Computed values

Compound & Symmetry & Case & Method & Remark & Result \\
\hline
Ba2InTe4 & P21/m & +2% biaxial strain in the (001) plane & r2SCAN meta-GGA & - & longest distance from Ba to its first shell of neighbours 4.292 Å; strain normal to the (001) plane -1.580 % \\
Ba2IrPtIn4 & Amm2, no. 38 & -1% [010] uniaxial strain & r2SCAN meta-GGA & - & longest distance from Ba to its first shell of neighbours 3.749 Å; mean transverse strain 0.432 % \\
Ba2Au2Zn & C2/m & -0.8% biaxial strain in the (001) plane & r2SCAN meta-GGA & - & longest distance from Ba to its first shell of neighbours 3.574 Å; strain normal to the (001) plane 1.100 % \\
BaAs3 & C2/m & +1% uniaxial strain along [001] & r2SCAN meta-GGA & - & longest distance from Ba to its first shell of neighbours 3.792 Å; mean transverse strain -0.227 % \\
BaCaPb & Pnma & at 2 GPa & r2SCAN meta-GGA & - & longest distance from Ba to its first shell of neighbours 4.558 Å; change in volume -6.103 % \\
monoclinic Ba2BiTaO6 & - & -1.5% isotropic strain within the (010) plane & HSE06 hybrid DFT & - & longest distance from Ba to its first shell of neighbours 2.787 Å; strain normal to the (010) plane 1.274 % \\
BaCaNH & P63mc, no. 186 & - & HSE06 hybrid DFT & doubtful: two programs disagree under PBEsol & longest distance from Ba to its first shell of neighbours 2.706 Å \\
BaTi2AlO6 & Cm, no. 8 & +2% [001] uniaxial strain & r2SCAN meta-GGA & - & longest distance from Ba to its first shell of neighbours 2.637 Å; mean transverse strain -0.545 % \\
Ba2Bi2O5 & P21/c, no. 14 & -0.75% [010] uniaxial strain & r2SCAN meta-GGA & - & longest distance from Ba to its first shell of neighbours 3.228 Å; mean transverse strain 0.381 % \\
high-temperature BaSiO3 & - & pressurized to 3 GPa & r2SCAN meta-GGA & - & longest distance from Ba to its first shell of neighbours 3.038 Å; change in volume -4.529 % \\
Na2BaSrB2O6 & Cm, no. 8 & -1% isotropic strain within the (100) plane & HSE06 hybrid DFT & - & longest distance from Ba to its first shell of neighbours 3.391 Å; strain normal to the (100) plane 0.662 % \\
Ba4Sn3Ge9 & Cm & -0.8% uniaxial strain along [001] & r2SCAN meta-GGA & - & longest distance from Ba to its first shell of neighbours 4.291 Å; mean transverse strain 0.228 % \\
BaNb2O6 & Pmma, no. 51 & +1.6% isotropic strain within the (010) plane & r2SCAN meta-GGA & - & longest distance from Ba to its first shell of neighbours 2.949 Å; strain normal to the (010) plane -0.349 % \\
BaFePtP2 & F222, no. 22 & - & GGA-PBEsol & - & longest distance from Ba to its first shell of neighbours 4.296 Å \\
Ba3Sn2O7 & Cmmm, no. 65 & - & HSE06 hybrid DFT & - & longest distance from Ba to its first shell of neighbours 2.922 Å \\
BaSr2Hg4 & Immm, no. 71 & -4.5% isotropic strain within the (001) plane & r2SCAN meta-GGA & - & longest distance from Ba to its first shell of neighbours 3.916 Å; strain normal to the (001) plane 4.965 % \\
BaRu2Ge2 & Fddd & -1.5% biaxial strain in the (010) plane & r2SCAN meta-GGA & - & longest distance from Ba to its first shell of neighbours 3.710 Å; strain normal to the (010) plane 1.262 % \\